{"formula": "Ru-Pt-Cu-Al compound RuPt2CuAl8", "sg": "#89", "xc": "GAM", "remark": "doubtful: the cells may differ in a second way, such as a distortion that only some of them made, so their differences needn't come from the stated change", "density of states within about 0.4 eV of the Fermi energy [states/eV per atom]": 0.429}
{"formula": "Sc3Ir6Al2Ga19", "sg": "P1", "case": "far pair", "xc": "r2SCAN+SOC", "density of states within about 0.4 eV of the Fermi energy [states/eV per atom]": 0.390}